Task: estimate the DD-PBE0 on HSE06 geometries result for vanadium on a lattice site in diamond (C) (charge 0, spin 1/2, about D2d symmetry, nucleus: C with 3 C at 1.50 to 1.51 Å and 1 V at 1.81 Å, 1.81 Å from the atom with the most spin, mean of 4 alike).
Answer: isotropic ¹³C hyperfine coupling a -15.5 MHz, axial ¹³C hyperfine coupling b (A∥ = a + 2b) -0.58 MHz and net spin on the atom (in its Voronoi cell) -0.002 electrons

Q: What does r2SCAN+rVV10 give for one N2 molecule in amorphous SnO2 (at one cell's bottleneck, in a ring of 6 Sn and 6 O atoms, centred 1.32 Å from the nearest atom of the undisturbed glass, closest contact N to O 2.26 Å) (remark: a learned potential made the glass; bonds of the glass change; for the intact gas, which may also react with the glass; a lower path may be missing)?
A: The length of the hop over the barrier is 2.4 Å, the largest net move of an atom of the glass in the hop over the barrier is 1.5 Å, the barrier of that single hop from its shallower side (at coarser settings) is 0.84 eV and the barrier of that single hop from its deeper side (at coarser settings) is 1.17 eV.

Task: estimate the LAK with a full core hole on r2SCAN geometries result for an O atom (neighbours Ga at 1.89 Å (which has 4 O), Ga at 1.97 Å (4 O), In at 2.20 Å (5 O); 1.97 Å from the defect) at an O vacancy (charge +2; the missing O was bonded to 1 In and 2 Ga; nearest metals Ga at 2.0 Å, In at 2.0 Å, Ga at 3.0 Å, Ga at 3.1 Å and Ga at 3.5 Å) in amorphous In-Ga-Zn oxide (In:Ga:Zn = 2:3:1) (remark: such values missed their lab check; a learned potential made the glass).
Answer: shift of the onset of the O K-edge absorption (relative to the same atom without the defect) -0.38 eV and shift of the centroid of the O K-edge absorption (relative to the same atom without the defect) -0.22 eV

Q: What does r2SCAN+rVV10 give for the reaction O-H* + AlMe3 → O-AlMe2* + CH4 (first ligand exchange) on Si0.5Ge0.5(100) surface with every dimer capped by OH at Si and H at Ge, on alternating sides of the row (surface supercell of 1.22 nm²) (remark: one random arrangement of the alloy)?
A: The zero-point correction to the activation barrier (from the adsorbed state) is -0.11 eV, the zero-point correction to the transition-state energy (relative to the separated reactants) is -0.01 eV, the zero-point correction to the adsorption energy before reaction is 0.10 eV and the zero-point correction to the reaction energy (from the separated reactants to the separated products) is 0.07 eV.

Q: What does r2SCAN on r2SCAN+rVV10 geometries give for an O atom (bonded to C and Ru) of intact adsorbed Ru(acac)3 on pristine Mo(110) (coverage 0.65 × 10¹⁴ cm⁻²) (remark: partly dissociated, with a bond stretched by over 18%; at best metastable, as a reacted form is lower; a charge-transfer final state, so the main line may lie higher)?
A: The Bader charge of O (with the core hole, counting its charge) is -0.73 e and the adsorbate's gain of Bader electrons with the core hole (which overstates the charge transfer) is 0.93.

Q: What does G0W0@ωB97X-D3(BJ)//ωB97X-D3(BJ) give for gaseous Hf(NEtMe) (name: (ethylmethylamido)hafnium) (remark: not checked against measurements)?
A: The binding energy of occupied level 13 (counted from the highest, with levels of like energy grouped) is 19.3 eV, the binding energy of occupied level 14 (counted from the highest, with levels of like energy grouped) is 21.8 eV, the binding energy of occupied level 15 (counted from the highest, with levels of like energy grouped) is 24.0 eV, the binding energy of occupied level 16 (counted from the highest, with levels of like energy grouped) is 27.3 eV and the binding energy of occupied level 17 (counted from the highest, with levels of like energy grouped) is 39.6 eV.

Q: What does harmonic transition-state theory on RPBE//rev-vdW-DF2 give for the reaction cyclo[CH2CH2CH2CHCH]* → cyclo[CH2CH2CHCHCH]* + H* on Al-terminated Ni2Al3(10-11)?
A: The log10 of the forward rate constant in s⁻¹ (200 °C) is 2.8, the log10 of the forward rate constant in s⁻¹ (300 °C) is 4.6, the log10 of the forward rate constant in s⁻¹ (400 °C) is 5.9, the log10 of the backward rate constant in s⁻¹ (300 °C, per site at unit coverages) is 4.7 and the log10 of the reaction probability per collision from the gas (300 °C) is -6.5.

Task: estimate the DD-r2SCAN result for the Se–F complex (Se_{Si}–F_{i}) in diamond cubic Si (charge-state-specific ground-state geometry).
Answer: lowest principal value of the elastic dipole (positive if it expands the crystal) (charge +1, Fermi level at the valence band top) 4.5 eV, middle principal value of the elastic dipole (positive if it expands the crystal) (charge +1, Fermi level at the valence band top) 4.5 eV and highest principal value of the elastic dipole (positive if it expands the crystal) (charge +1, Fermi level at the valence band top) 22.2 eV

Task: estimate the r2SCAN-D4/SMD//B3LYP-D4 result for the aqueous cleavage of the Ta-O bond of TaO(OH)2-OTaO(OH)2 (a cluster model of Ta2O5) by acid hydrolysis with H3O⁺ (4 further explicit waters, etchant at 1 mol/L, hydrolysis) (remark: this method missed its lab check; includes the metal's uptake of water; the metal may hold too few waters; forms with a further bridge, which can be much lower, were left out).
Answer: Gibbs energy of the reactant complex relative to the separated reactants (25 °C) -109.8 kJ/mol, Gibbs energy of the transition state relative to the separated reactants (Ta-O breaks, 25 °C) -46.1 kJ/mol and Gibbs energy of the product complex relative to the separated reactants (25 °C) -75.3 kJ/mol

Task: estimate the HSE06-D3(BJ)//r2SCAN+rVV10 result for the ligand transfer F* + SiCl4 → Cl* + SiFCl3, which hands Cl to a top Mg atom (originally bonded to 5 F) on MgF2(110) (cell area 1.58 nm²) (remark: r2SCAN+rVV10 missed its lab check on barriers).
Answer: activation barrier (from the adsorbed state) 0.71 eV, transition-state energy (relative to the separated reactants) -0.10 eV and reverse barrier (from the adsorbed products) 0.37 eV

Q: What does HSE06 give for N on B's site next to a vacancy of B in h-BN (P63/mmc) (at the measured lattice, charge -2, spin 1/2, about C1 symmetry, nucleus: N with 1 N at 1.42 Å and 2 B at 1.44 to 1.47 Å, 1.42 Å from the atom with the most spin)?
A: The isotropic ¹⁴N hyperfine coupling a is -1.64 MHz, the axial ¹⁴N hyperfine coupling b (A∥ = a + 2b) is 2.09 MHz, the quadrupole coupling eQVzz/h of ¹⁴N is 4.86 MHz, the field-gradient asymmetry η is 0.33, the net spin on the atom (in its Voronoi cell) is 0.031 electrons and the net s spin on the atom (in its PAW sphere) is -0.001 electrons.

Task: estimate the HSE06 result for interstitial H in amorphous In-Hf-O with an In/Hf atomic ratio of 5/1 (site-averaged value) (remark: a learned potential made the glass; not checked against measurements; the RPA puts such levels lower in energy; some of its traps are shallow in r2SCAN, and may ionise in a larger cell).
Answer: transition level below conduction band (+1/-1) -0.67 eV and transition level below conduction band (+1/-1, after any downhill hop at each charge) -0.64 eV

Q: What does r2SCAN+rVV10 give for the reaction Hf-N-H* + TiCl4 → Hf-N-TiCl3* + HCl (next cycle's ligand exchange; following N-H* + HfCl4 → N-HfCl3* + HCl and then N-HfCl3* + NH3 → N-HfCl2(NH2)* + HCl and then N-HfCl2(NH2)* + NH3 → N-HfCl(NH2)2* + HCl and then N-HfCl(NH2)2* + NH3 → N-Hf(NH2)3* + HCl; the grafted Hf is bonded to one N and two NH2 of the surface) on beta-Si3N4 (0001) surface, 6.0 NH2/nm² + 6.0 NH/nm² (surface supercell of 1.50 nm²) (remark: this method missed its lab check on barriers; a higher saddle may lie on the way; a lower path may exist; the saddle covers only a later part of the step; the saddle covers only part of the step; the saddle may be that of another motion)?
A: The reverse barrier (from the adsorbed products) is 0.83 eV.

Q: What does LAK on r2SCAN geometries give for an O atom (bonded to 3 In and 1 Ga; 3.86 Å from the defect) at an O vacancy (charge 0; the missing O was bonded to 2 In and 1 Ga; nearest metals In at 1.7 Å, Ga at 1.9 Å, In at 2.4 Å, In at 3.4 Å and In at 3.4 Å) in In-Ga-O in the amorphous phase (In:Ga at. ratio 2:1) (remark: such values missed their lab check; a learned potential made the glass; it may ionize in a larger cell)?
A: The quadrupole coupling C_Q of ¹⁷O is -1.90 MHz.

Task: estimate the PBEsol on rescaled r2SCAN geometries result for a free-standing 0.97 nm diameter [10-10] nanowire of TaSi2 (P6222) (42 atoms per repeat, as Ta14Si28, 300 K, current along the wire) (remark: not checked against measurements; partly reconstructed from the ideal cut).
Answer: ballistic conductance (Fermi level shifted by -0.2 eV) 2.60 G₀, ballistic conductance (Fermi level shifted by -0.1 eV) 2.17 G₀, ballistic conductance (Fermi level shifted by +0.1 eV) 3.33 G₀ and ballistic conductance (Fermi level shifted by +0.2 eV) 2.48 G₀

Q: What does r2SCAN on HSE06 geometries give for Al-site Ni in α-Al2O3 (R-3c, #167) (charge 0, spin 1/2, about C1 symmetry, nucleus: O with 3 Al at 1.84 to 1.96 Å and 1 Ni at 2.01 Å, 2.01 Å from the atom with the most spin) (remark: in a test radical the isotropic part was over 25% off the all-electron value)?
A: The isotropic ¹⁷O hyperfine coupling a is -47.1 MHz and the axial ¹⁷O hyperfine coupling b (A∥ = a + 2b) is -13.4 MHz.